Compound	Space group	System	Functional	Result
GeSi3O8	P3	uniaxial strain ∥ [1-100]: -4.5%, transverse dimensions constant	HSE06@PBE	calculated smallest direct gap 6.758 eV
NbW3S2Se6	P3m1	biaxially strained by +1.2% in the (0001) plane	rev-vdW-DF2	volume 20.5 Å³/atom
InCu7O4	C2/m	-	MACE-MPA-0+D3(BJ) (machine-learned potential)	formation energy -0.43 eV/atom
Ti7C3N4	R3m	biaxially strained by -1.5% in the (11-20) plane	r2SCAN	lattice constant a 2.993 Å; lattice constant c 51.10 Å; density 5.306 g/cm³; mean distance to the nearest neighbour 2.096 Å; shortest distance from Ti to its first shell of neighbours 2.086 Å; longest distance from Ti to its first shell of neighbours 2.160 Å
WMo2S6	-	two-dimensional crystal	PBEsol	calculated smallest direct gap 1.811 eV
InGa4AlAs6	Cm	-	PBEsol	mean distance from the As site to its 4 nearest neighbours 2.486 Å
stannite Cu2ZnSnS4	-	biaxially strained by +2.25% in the (110) plane	PBEsol	energy relative to the unstrained cell 8.081 meV/atom; mean in-plane stress, positive in tension 3.026 GPa
δ-MoN	P63mc	biaxially strained by -1.2% in the (0001) plane	PBE	density of states within about 0.4 eV of the Fermi level 0.418 states/eV per atom; energy relative to the unstrained cell 5.989 meV/atom; mean in-plane stress, positive in tension -7.533 GPa
KScHf2O6	Amm2	at 10 GPa	PBEsol	volume 12.8 Å³/atom
PbFCl-type ZrOS	-	uniaxial strain ∥ [110]: -3%, transverse dimensions constant	LDA	calculated smallest direct gap 0.422 eV
NdOCl	Cmme	-	PBE	largest spin moment on one atom 2.826 μB
Pb2ZrHfO6	Cm	-	PBE	bulk modulus 124 GPa